{"formula": "clean Ge(001)-2×1", "case": "reaction C (second layer) + Ge (top layer) → C (top layer) + Ge (second layer) (direct exchange between the top two layers; the two bonded atoms swap places directly, with no adatom or vacancy to help), 2.56 nm² cell", "xc": "HSE06-D3(BJ)//r2SCAN+rVV10", "remark": "not checked against measurements", "ΔE_rxn [eV]": -0.16}
{"formula": "a free-standing (210) film of 3 cation layers cut from antipolar orthorhombic (Pbca) HfO2", "case": "indexed on a 10.0 × 5.2 × 5.0 Å cell, bare", "xc": "one-shot HSE06 on r2SCAN+rVV10 orbitals and geometries", "remark": "not checked against measurements", "energy of the parent bulk crystal relative to the bulk monoclinic (P21/c) phase [meV per cation]": 56.9}
{"formula": "gas-phase reaction SnMe3(hmds) → SnMe3 + hmds", "case": "hmds: bis(trimethylsilyl)amido", "xc": "CCSD(T)//PBE0-D3(BJ)", "remark": "not checked against measurements", "bond dissociation enthalpy at 298 K [kJ mol⁻¹]": 359.9}
{"formula": "ring-opening reaction of cyclo[C(CHC)CHCHCHCH]* to adsorbed CHCHCHCHCCHC over Ir(111)", "xc": "harmonic transition-state theory on optB88-vdW//rev-vdW-DF2", "remark": "the same calculation in rev-vdW-DF2 missed its lab check on barriers", "200 °C forward rate constant, log10(k/s⁻¹)": 0.1, "300 °C forward rate constant, log10(k/s⁻¹)": 2.4, "400 °C forward rate constant, log10(k/s⁻¹)": 4.0, "log10(k_−1/s⁻¹), reverse step, T = 300 °C": 3.0}
{"formula": "gas-phase ion-pair formation e⁻ + Ru(cod)(CO)2 → Ru(CO)2⁻ + cod⁺ + e⁻", "case": "cod: 1,5-cyclooctadiene", "xc": "B2GP-PLYP-D3(BJ)//ωB97X-D3(BJ)", "remark": "not checked against measurements", "0 K thermochemical threshold energy [eV]": 10.13}
{"formula": "H/Si(001)-(2×1) with ε∥ = +1.5%", "case": "reaction H* + H* → H2(g) (recombinative desorption) with one atom from each of two neighbouring top atoms that aren't dimerised (SiH-H and SiH-H), 2.44 nm² cell", "xc": "ωB97M-V//r2SCAN+rVV10", "remark": "r2SCAN+rVV10 missed its lab check on barriers; a lower path may exist", "energy barrier [eV]": 3.13, "ΔE‡_rev (adsorbed products) [eV]": 2.79}
{"formula": "amorphous 4:1:1 indium-gallium-zinc oxide", "case": "O atom (bonded to 3 In and 1 Ga; 3.19 Å from the defect) at interstitial H (charge -1; as H on metal; nearest metals In at 1.7 Å, In at 2.1 Å, In at 3.1 Å, Ga at 3.2 Å and Ga at 3.4 Å)", "xc": "HSE06 on r2SCAN geometries", "remark": "such values missed their lab check; a learned potential made the glass; usually not the lowest form at this charge; the sign means little, as η is near 1", "oxygen-17 quadrupolar coupling C_Q [MHz]": -3.56}
{"formula": "LuPdGa", "sg": "Pnma, No. 62", "case": "r2SCAN structure, axes b < a < c", "xc": "HSE06", "average Fermi velocity [×10⁵ m/s]": 6.30}
{"formula": "amorphous 5:1:6 indium-gallium-zinc oxide", "case": "O atom (bonded to 4 In at 2.11 to 2.32 Å), defect-free, quenched sample 1", "xc": "LAK on r2SCAN geometries", "remark": "such values missed their lab check; a learned potential made the glass", "oxygen-17 quadrupolar coupling C_Q [MHz]": -2.42}
{"formula": "gas-phase ion-pair formation e⁻ + Cr(acac) → Cr⁺ + acac⁻ + e⁻", "case": "acac: acetylacetonato", "xc": "ωB97M-V//ωB97X-D3(BJ)", "remark": "not checked against measurements", "0 K thermochemical threshold energy [eV]": 7.54}
{"formula": "reaction Ti(N(CH3)2)2(Cp)* → Ti(N(CH3)2)2* + (Cp)* on Si-terminated TiSi(210) (axes b < c < a)", "xc": "rev-vdW-DF2", "remark": "this method puts whole depositions too far uphill", "energy of reaction with all species adsorbed separately [eV]": 0.22}
{"formula": "the aqueous cleavage of the Si-N bond of SiF3-N(SiH3)2 (a cluster model of silicon nitride) by HF with HCl", "case": "3 further explicit waters, etchant at 1 mol/L, its parts already together, associative path", "xc": "PBE0-D3(BJ)/SMD//B3LYP-D4", "remark": "this method missed its lab check; ωB97M-V's Si-N barriers are far below those from measured etch rates", "ΔG‡(25 °C, largest rise from reactants or any earlier minimum) [kJ mol⁻¹]": 49.0, "lg(k/s⁻¹) per bond from Eyring theory at 25 °C and c(preassociated etchant) = 1 mol/L": 4.2}
{"formula": "H + SiCl(CH3)3 → H2 + SiCl(CH2)(CH3)2 (abstraction, gas phase)", "xc": "ωB97M-V//ωB97X-D3(BJ)", "Eckart tunnelling correction κ for the highest-energy TS at 100 °C": 4.4, "Eckart tunnelling correction κ for the highest-energy TS at 200 °C": 2.4, "Eckart tunnelling correction κ for the highest-energy TS at 300 °C": 1.8, "Eckart tunnelling correction κ for the highest-energy TS at 400 °C": 1.6}
{"formula": "Si2H6(a) → 2 SiH3(a) over the Co/Si-terminated CoSi(100) facet", "xc": "RPBE//rev-vdW-DF2", "remark": "it probably has a faster way to split", "forward barrier E_a,fwd, referenced to the adsorbed reactant [eV]": 0.61, "E_TS relative to the gas-phase reactant [eV]": -0.72}
{"formula": "O vacancy occupied by two H in amorphous Ga-Zn oxide with Ga:Zn = 1:1", "case": "mean over sites", "xc": "HISS", "remark": "a learned potential made the glass; not checked against measurements", "reaction energy (eV/H) for vacancy filling from gaseous H2, empty q = 0, filled q = 0, Fermi level pinned at the CBM, negative = favorable [eV]": 0.02, "reaction energy (eV/H) for vacancy filling from gaseous H2, empty q = +2, filled q = 0, Fermi level pinned at the CBM, negative = favorable [eV]": -0.94}
{"formula": "Si40O40N18C10H14 model of amorphous SiOCN with 11 at.% hydrogen", "case": "reaction Si-N + H2 → Si-H + H-N of one molecule with one Si-N bond, at one 1.74 Å bond picked for a low transition state, with the attacked Si bonded to 1 O, 1 N and 2 C, and the leaving N to 1 H and 2 Si at angles of 113° and 121° to the bond", "xc": "rev-vdW-DF2 on r2SCAN+rVV10 geometries", "remark": "the same calculation in r2SCAN+rVV10 missed its lab check on reaction energies; the glass is a bond-switching model", "reaction energy ΔE referenced to the isolated molecule and the bare glass, negative if favorable [eV]": 0.85}
{"formula": "hydroxyl-terminated MgO(111) with 13.1 bridging OH groups per square nanometer", "case": "surface Mg atom (bonded to 5 O, and to O of the adsorbate; 1.1 Å below the adsorbate-free surface's top heavy atom; one of 3 alike) beside the adsorbed product of the step OH* + MeSO3H → O3SMe* + H2O, coverage 1.09 per nm²", "xc": "HSE06 ΔSCF on r2SCAN+rVV10 geometries", "remark": "its lab check passed, but had no case like this; the product may have lower forms", "magnesium 2p3/2 core-electron binding energy shift (ΔCEBE) from the same level in the substrate [eV]": 0.30}
{"formula": "V_O + N near the interface of a-HfO2 on a-In3GaZn2O8", "case": "0.0 Å into the amorphous HfO2 from interface 2", "xc": "HISS", "remark": "one site in one model; a metastable level in HSE06; the glass itself may hold the carrier; includes a wider rearrangement of the stack; the same calculation in HSE06 missed its lab check", "+2/+1 CTL referenced to the VBM of amorphous In3GaZn2O8 [eV]": 2.86, "+1/0 CTL referenced to the VBM of amorphous In3GaZn2O8 [eV]": 2.72}
{"formula": "Ta2V3Si", "sg": "P63/mmc", "case": "r2SCAN structure", "xc": "HSE06 + Boltzmann transport with a constant mean free path", "remark": "not checked against measurements", "three-axis average of the transverse orbital MR at a field-mean free path product of 100 T nm [%]": 2.1, "three-axis average of the transverse orbital MR at a field-mean free path product of 1000 T nm [%]": 44, "orbital LMR at B × MFP = 100 T nm (mean of three axes) [%]": 0.88, "orbital LMR at B × MFP = 1000 T nm (mean of three axes) [%]": 19}
{"formula": "reaction of the adsorbed tetramethylethylenediamine complex Co(tmeda)Cl2 with adsorbed AlI3 to yield the adsorbates Co(tmeda)Cl and AlClI3 on CoAl(110) terminated by aluminum and cobalt", "case": "tmeda: tetramethylethylenediamine", "xc": "harmonic transition-state theory on RPBE//rev-vdW-DF2", "remark": "may include the slab's own magnetism; an adsorbate has partly split; only an estimate, as no saddle converged; further bonds break past the saddle", "log10 of the site-normalized forward rate constant in s⁻¹ at unit coverages, 200 °C": 8.3, "log10 of the site-normalized forward rate constant in s⁻¹ at unit coverages, 300 °C": 9.1, "log10 of the site-normalized forward rate constant in s⁻¹ at unit coverages, 400 °C": 9.6}
{"formula": "amorphous In-Ga-Zn oxide (In:Ga:Zn = 1:4:1)", "case": "H atom (nearest O at 0.995 and 2.49 Å; its O has Zn at 1.89 Å (which has 4 O), Ga at 2.03 Å (5 O), Ga at 2.29 Å (5 O)) at interstitial H (charge 0; as a hydroxyl; nearest metals Ga at 2.1 Å, Ga at 2.4 Å, Zn at 2.4 Å, Ga at 2.6 Å and Ga at 3.3 Å)", "xc": "r2SCAN", "remark": "not checked against measurements; a learned potential made the glass; it may ionize in a larger cell; this form is never the stable one in HSE06", "¹H isotropic hyperfine coupling constant [MHz]": -8.3, "A_min(¹H) (hyperfine principal value of smallest magnitude) [MHz]": -33.1, "¹H hyperfine interaction along the principal axis of second-strongest coupling [MHz]": -33.3, "¹H hyperfine coupling tensor principal component (largest in magnitude) [MHz]": 41.4}
{"formula": "wurtzite gallium(III) nitride", "case": "gallium monovacancy complexed with lanthanum at the gallium position, in the lowest form on its migration path", "xc": "r2SCAN", "remark": "a rival form or path lies close; not checked against measurements", "min eig(P_ij), elastic dipole tensor, q = -3, E_F − E_VBM = 0 (positive for expansion) [eV]": 3.8, "P_2 (principal elastic dipole components ordered P_1 ≤ P_2 ≤ P_3, positive = expansive), q = -3, E_F = E_VBM [eV]": 26.9, "highest principal component of the elastic dipole tensor, P_max (charge state -3, Fermi level at the valence band maximum, positive for expansion of the host) [eV]": 30.9}
{"formula": "gaseous CdI⁻", "case": "singlet, anion of: cadmium monoiodide", "xc": "ωB97X-D3(BJ)", "Cd–I distance [Å]": 3.043}
{"formula": "clean Ru(0001)", "case": "reaction CF3COOH → O2CCF3* + H*, 1.01 nm² cell", "xc": "rev-vdW-DF2//r2SCAN+rVV10", "remark": "r2SCAN+rVV10 missed its lab check on barriers", "activation energy from the adsorbed state [eV]": 0.51, "apparent barrier (transition state vs. separated reactants) [eV]": -0.56}
{"formula": "SiOCH model surface of methylated a-SiO2 (2.8 Si-CH3/nm², 1.4 OH/nm²)", "case": "triethylaluminium adsorbed, 1.45 nm² cell", "xc": "transition-state theory on ωB97M-V//r2SCAN+rVV10", "remark": "not checked against measurements; one patch of a glass that a learned potential made; the slab may have a lower form", "E_a(molecular desorption, 250 °C) in the Arrhenius rate law [eV]": 1.02, "log10(k_des/s⁻¹) for molecular desorption at 150 °C": 7.0, "log10(k_des/s⁻¹) for molecular desorption at 250 °C": 9.4, "log10(k_des/s⁻¹) for molecular desorption at 350 °C": 10.9, "log10(k_des/s⁻¹) for molecular desorption at 450 °C": 12.0}
{"formula": "amorphous In-Zn oxide (In:Zn = 1:1)", "case": "O atom (neighbours Zn at 1.96 Å (which has 4 O), In at 2.02 Å (5 O), In at 2.14 Å (6 O)), defect-free, quenched sample 1", "xc": "r2SCAN", "remark": "not checked against measurements; a learned potential made the glass", "initial-state contribution to the O 1s binding energy shift from the average over O atoms in the defect-free film [eV]": -0.35}
{"formula": "antipolar orthorhombic (Pbca) HfO2 with In on 3.12% of the cation sites and Ta on 3.12% of the cation sites", "case": "stress-free, one quasi-random Hf30InTaO64 cell", "xc": "HSE06 on r2SCAN+rVV10 geometries", "remark": "not checked against measurements", "total energy difference with respect to the polar Pca2_1 polymorph [meV per formula unit]": -13.1}
{"formula": "hydroxylated (001) face of anatase-phase TiO2 bearing 4.7 terminal OH groups per square nanometer", "case": "N atom (in C8H25HfN4; bonded to 2 C and Hf; one of 2 alike) of reacted Hf(NMe2)4 (turned into C8H25HfN4 (with H from the slab, on O and Ti)), coverage 0.78 per nm²", "xc": "PBEsol ΔSCF on r2SCAN+rVV10 geometries", "remark": "its lab check passed, but had no case like this; the real surface's full reconstruction is left out; other products may be lower", "N 1s core-electron binding energy (CEBE) from the adsorbate-free substrate's vacuum level on a scale anchored to one measured line [eV]": 403.11}
{"formula": "TiN(100) (bare) versus OH-terminated a-SiO2 at 4.1 per nm²", "case": "initial uptake of MoOCl4 after the inhibitor butanethiol (100 Pa; a layer with a one-molecule gap in each cell wherever it stays), precursor at 10 Pa", "xc": "transition-state theory on r2SCAN+rVV10 (no better than guessing on published processes)", "remark": "this method missed its lab check on sticking probabilities; first steps on ideal surfaces, not a film's selectivity; one patch of a glass that a learned potential made; the slab has a lower form; this approach missed its lab check on selectivity; uptake on TiN(100) is rough", "lg of the uptake rate on TiN(100) relative to that on SiO2, at 250 °C": 1.1}
{"formula": "BuOH adsorbed on bare Co(0001)", "case": "coverage 1.19 per nm², intact", "xc": "r2SCAN+rVV10", "deformation energy of the substrate [eV]": 0.08, "ΔE_def of the adsorbate [eV]": 0.04, "interaction term of the adsorption energy, with adsorbate and surface in their deformed geometries [eV]": -1.12, "non-local dispersion part of the adsorption energy [eV]": -0.45}
{"formula": "the reaction Mo(CH2CHCH2)Cp(CO)2* + O* → Mo(CH2CHCH2)Cp(CO)* + CO2* on Mo(110)", "xc": "RPBE//rev-vdW-DF2", "barrier height from the separately adsorbed reactants [eV]": 1.85}
{"formula": "reduced-density amorphous InGaZnO4 (ρ = 5.24 g cm⁻³)", "case": "O atom (bonded to 1 In, 1 Ga and 1 Zn; 2.76 Å from the defect) at interstitial H (charge -1; as a hydroxyl; nearest metals Zn at 2.5 Å, Ga at 2.5 Å, In at 2.6 Å, In at 2.7 Å and Zn at 3.0 Å)", "xc": "r2SCAN", "remark": "such values missed their lab check; a learned potential made the glass; metals trap two of the electrons, and in HSE06 such forms are almost never as stable as charge +1; includes a lasting rearrangement of the glass; the sign means little, as η is near 1", "oxygen-17 quadrupolar coupling C_Q [MHz]": -5.91, "asymmetry η_Q of the quadrupole coupling tensor": 0.92}